First-principles data

PBEsol on r2SCAN geometries gives the recoil ejection of Zn from the surface of bare amorphous InGaZnO4 (kick along the outward normal to the Zn atom, which has 3 Zn-O bonds to the surface and lies 1.55 Å below the highest atom, 1.16 nm² cell at 0 K) (remark: not checked against measurements; a learned potential made the glass) an unrelaxed binding energy of Zn (cost of removal as a neutral atom, all atoms fixed) of 6.81 eV.

r²SCAN gives InAs in F$\bar{4}$3m (relaxed (111)[11$\bar{2}$] shear, constant hydrostatic P = 8 GPa, stress and strain measured from the pressurized state) (remark: on a k-mesh that may miss the band edges) a calculated band gap at 0% shear strain of 0.66 eV, a calculated band gap at 1.4% shear strain of 0.61 eV, a calculated band gap at 3.5% shear strain of 0.55 eV, a calculated band gap at 7% shear strain of 0.45 eV, a calculated band gap at 10.5% shear strain of 0.36 eV and a calculated band gap at 14% shear strain of 0.29 eV.

optB88-vdW//rev-vdW-DF2 predicts that AlH2I adsorbed on Al/Cu-terminated η2-CuAl(001) (axes b < c < a) (remark: the same calculation in rev-vdW-DF2 missed its lab check) has an adsorption energy (negative values indicate binding) of -2.24 eV and an E$_{f}$ [reference phases: Al(s), HI(g), H$_{2}$(g)] of -2.48 eV.

rev-vdW-DF2 gives the band of the Ge-N stretch of N bonded to two C and Ge (the higher in wavenumber of 2 such; one mode per cell) at the reacting site after the step Hf(NEtMe)4 → Hf(NEtMe)3* + NEtMe* on unpassivated Ge(100) reconstructed into asymmetric dimers with p(2×2) periodicity (cell area 1.3 nm²) (remark: the product may have lower forms) a mean bond distance of the stretching bonds of 1.889 Å.

r²SCAN gives missing oxygen atom in amorphous In-Al oxide with an In-to-Al atomic ratio of 2:1 (average over sites, Fermi energy at the conduction band bottom, with respect to ½O$_{2}$) (remark: a learned potential made the glass; not checked against measurements; some of its traps are shallow in r2SCAN, and may ionise in a larger cell) an E^f (q = 0) of 3.90 eV.

GGA-PBEsol gives cation–anion codoped Pca2₁ Hf$_{0.5}$Zr$_{0.5}$O$_{2}$ (La on 6.25% of cation sites, Cl on 3.12% of anion sites) (stress-free, one Hf$_{15}$Zr$_{15}$La$_{2}$O$_{62}$Cl$_{2}$ SQS, most favourable unconstrained ferroelectric reversal path identified in a cell of 32 f.u.) (remark: not checked against measurements) an energy barrier for polarization reversal of 38.2 meV per formula unit.

PBEsol ΔSCF on HSE06 geometries gives a Si atom (bonded to 4 O at 1.57 to 1.88 Å; 1.7 Å from the defect's centre; 3.8 Å into the amorphous SiO2 from the interface) at an O vacancy (charge +2; 4.6 Å into the amorphous SiO2 from the interface) in a stack of monoclinic-phase (001) HfO$_{2}$ on top of a-SiO$_{2}$ (remark: atoms' shifts narrowly missed their lab check; one small model of the interface; a final state kept from drawing electrons into an empty level; the frozen core made Si's shifts 12% too large in test molecules; not converged with the cell's size) a Si 2p XPS peak shift toward higher binding energy from the average position inside the amorphous SiO$_{2}$ before the defect is introduced of 2.06 eV and a ΔE$_{init}$(Si 2p) relative to the mean binding energy inside defect-free a-SiO$_{2}$ of 2.33 eV.

r2SCAN on HSE06 geometries gives a hafnium substitutional on zirconium neighboring an yttrium substitutional on zirconium in monoclinic ZrO$_{2}$ (charge +1, spin 1, about C1 symmetry, nucleus: Hf with 7 O at 2.04 to 2.26 Å, part of the defect, 3.83 Å from the atom with the most spin) (remark: the isotropic part lacks core polarization) an isotropic hyperfine coupling constant of ¹⁷⁷Hf of -0.08 MHz and an axial part (A∥ − A$_{iso}$)/2 of the ¹⁷⁷Hf hyperfine tensor of 0.04 MHz.

r²SCAN predicts that an O atom (bonded to 4 In; 3.33 Å from the defect) at interstitial H (charge +1; as a hydroxyl; nearest metals In at 2.7 Å, In at 2.7 Å, In at 2.9 Å, Zn at 3.1 Å and In at 3.1 Å) in a-InGaZnO (In:Ga:Zn = 10:1:1) (remark: not checked against measurements; a learned potential made the glass; without the cell's charged background, about 0.2 eV higher per unit of positive charge; with the core hole its sign may differ) has an O 1s binding energy shift without final-state effects, relative to the O average in the defect-free film of 0.37 eV and an O 1s BE shift (initial state only, same atom, defective minus pristine) of 0.10 eV.

r²SCAN predicts that an O atom (bonded to 2 In and 2 Ga at 1.86 to 2.47 Å) in In-Ga-O in the amorphous phase (In:Ga at. ratio 1:2) (defect-free quenched configuration #5) (remark: such values missed their lab check; a learned potential made the glass) has a ¹⁷O quadrupole coupling C_Q (eQV_zz/h) of 3.58 MHz and a quadrupolar asymmetry parameter η$_{Q}$ of 0.54.

rev-vdW-DF2 gives the reaction Ru(C6H6)(tmm)* → Ru(CH2C(CH)CH2)(C6H6)* + H* on Ru(0001) precovered with 3.1 tmm per nm² (1.59 nm² cell, tmm: trimethylenemethane) (remark: this method missed its lab check on clean surfaces' barriers; it binds differently on the clean surface) an E$_{TS}$(covered) − E$_{TS}$(clean), both relative to the gas phase of 2.73 eV.

r2SCAN+rVV10 predicts that the band of the symmetric Ge-Si stretch of SiH2 bonded to two Ge (one mode per cell) at the reacting site before the step SiH2* → Si* + H2(g) (bridging the two atoms of one dimer (Ge and Ge)) on Si(001)-(2×1) with its outermost layer of Ge, otherwise H-terminated (cell area 2.4 nm²) has a mean bond distance of the stretching bonds of 2.337 Å and a bond-projected interatomic force constant in Cartesian coordinates of 9.4 eV/Å².

RPBE//r2SCAN+rVV10 gives the removal of one surface atom as AlCl3(g) on AlN(0001), with NH2 on three in four of the top Al atoms and NH3 on the rest, after adsorbing 8.0 HCl per nm² (1.00 nm² cell) (remark: not checked against measurements; an upper bound; the polar slab has an unscreened field) a lowest removal energy found among the sites, with any ligands supplied by the surface of 4.12 eV.

PBEsol ΔSCF on r2SCAN geometries gives an arsenic substitutional on nitrogen neighboring a zinc substitutional on gallium in alpha-GaN (charge +1, atom: Ga with 3 N at 1.91 to 1.94 Å and 1 As at 2.30 Å, 2.3 Å from the defect) (remark: such values missed their lab check, which had only other elements; the ground state's spin is unsure; less sure, as charge may have moved towards the hole) a Ga 2p XPS chemical shift relative to the defect-free host of 0.35 eV.

DD-PBE0 on HSE06 geometries gives a lanthanum substitutional on zirconium neighboring a vacant oxygen site in ZrSiO$_{4}$ in I4$_{1}$/amd (charge -2, spin 1/2, about Cs symmetry, nucleus: Zr with 7 O at 2.13 to 2.32 Å, with the most spin) (remark: hardly checked against measurements for such a metal; the orbital term is left out, and may be large; the isotropic part lacks core polarization) an anisotropic component (A∥ − A$_{iso}$)/2 of the ⁹¹Zr hyperfine tensor of -19.3 MHz.

LC-ωPBE-D3(BJ)/SMD//B3LYP-D4 with no outer waters gives the aqueous half-reaction [TeO$_{2}$F$_{4}$]²⁻ + 2 H⁺ + 2 e⁻ → [TeOF$_{4}$]²⁻ + H$_{2}$O (remark: the same calculation in ωB97M-V/SMD missed its lab check; the method's mean absolute error on like measurements is 0.44 V) a standard half-cell reduction potential versus SHE of 1.09 V.